Within HSE06 hybrid DFT, the (110) surface of MnFe3Ni2 in P4mm (6.0 Å film) is found to have a magnetic moment per atom of 2.50 μ_B/atom.
Cu3In in P63/mmc, No. 194 was studied in r2SCAN+D3(BJ), where its computed energy gap equals 0.00 eV.
BaNiAuP in P4/nmm, No. 129 was studied in r2SCAN meta-GGA, where its a-axis length equals 3.914 Å, its c equals 11.33 Å, its crystal density equals 8.117 g/cm3, its nearest-neighbor distance averaged over all atoms equals 2.635 Å and its closest atom–atom distance equals 2.254 Å.
Within r2SCAN meta-GGA, ordered Pt3Si0.25Ge0.75 in P-42m, No. 111 is found to have a crystal density of 17.72 g/cm3, a nearest-neighbor distance averaged over all atoms of 2.532 Å, an a-axis length of 5.519 Å, a c of 7.958 Å, an average distance from Ge to its 12 nearest neighbors of 2.799 Å and an average distance from Si to its 12 nearest neighbors of 2.772 Å.
Within HISS, tin on the gallium site (site 3 of 3) in Ca2Zn3Ga4Si in C222, No. 21 (sublattice concentration 1/12) is found to have a DOS within ~0.4 eV of EF of 0.203 states/eV per atom.
MnFe3Co in Imm2, No. 44 was studied in DFT (PBEsol) (remark: doubtful), where its DOS within ~0.2 eV of EF equals 1.262 states/eV per atom, its spin polarisation of the electronic states near the Fermi level equals -18.73 % and its maximum local spin moment equals 1.434 Bohr magnetons.
Within DFT-LDA, the ZnSnAsSb (010) surface in Cc, No. 9 (8.6-Å-thick slab) is found to have a computed energy gap of 0.39 eV.
Within rVV10, a neutral hafnium monovacancy (next to 6 Se) in Hf3Ti2S2Se8 in C2/m, No. 12 (45-atom host supercell) (remark: doubtful: the cell, or its vacuum, may be too small for this result) is found to have a DOS within ~0.4 eV of EF of 0.212 states/eV per atom.
Au3Ag7 in C2/m, No. 12 was studied in r2SCAN meta-GGA (remark: doubtful), where its DOS within ~0.2 eV of EF equals 0.222 states/eV per atom.
Within GW (G₀W₀@r2SCAN), CdZnSeTe in R3m, No. 160 is found to have a computed widest band gap in the vicinity of the Fermi level of 0.671 eV and a computed HOMO-LUMO gap of 0.671 eV.
CsInBr2 in C2/c, No. 15 was studied in PET-OMAD-S (machine-learned potential), where its lowest zone-centre optic mode frequency (negative when imaginary) equals 24.99 cm⁻¹.
CaRhSb2 in R3m was studied in DFT (PBEsol), where its DOS within ~0.4 eV of EF equals 0.420 states/eV per atom.